Calculated properties

When UNTe [P4/nmm] is calculated with DFT-r2SCAN, the mean Bader basin volume (U) is 17.9 Å³, the mean Bader basin volume (N) is 11.1 Å³ and the mean Bader basin volume (Te) is 36.7 Å³. When 1T-tantalum diselenide is calculated with r²SCAN+rVV10, the mean Bader basin volume (Ta) is 13.5 Å³ and the mean Bader basin volume (Se) is 26.4 Å³. When La2CuAu3Si4 [P-4m2] is calculated with DFT-r2SCAN, the mean Bader basin volume (La) is 21.2 Å³, the mean Bader basin volume (Cu) is 15.0 Å³, the mean Bader basin volume (Au) is 23.7 Å³ and the mean Bader basin volume (Si) is 15.7 Å³. When Ni7As2Te [I4/mmm] is calculated with DFT-r2SCAN, the mean Bader basin volume (Ni) is 11.6 Å³, the mean Bader basin volume (As) is 15.2 Å³ and the mean Bader basin volume (Te) is 18.5 Å³. We ran DFT-r2SCAN on Bi3NbO7 [C2221] and found that its mean Bader basin volume (Bi) is 18.2 Å³, its mean Bader basin volume (Nb) is 9.1 Å³ and its mean Bader basin volume (O) is 14.3 Å³. We ran r²SCAN+U+rVV10 on MnH2Br4 [P-1] and found that its mean Bader basin volume (Mn) is 12.4 Å³, its mean Bader basin volume (H) is 4.7 Å³ and its mean Bader basin volume (Br) is 35.5 Å³. We ran DFT-r2SCAN on GaSn2 [C2/m] and found that its mean Bader basin volume (Ga) is 20.4 Å³ and its mean Bader basin volume (Sn) is 26.9 Å³. When Mg4RhAu [C2/m] is calculated with DFT-r2SCAN, the mean Bader basin volume (Mg) is 7.0 Å³, the mean Bader basin volume (Rh) is 40.3 Å³ and the mean Bader basin volume (Au) is 38.3 Å³.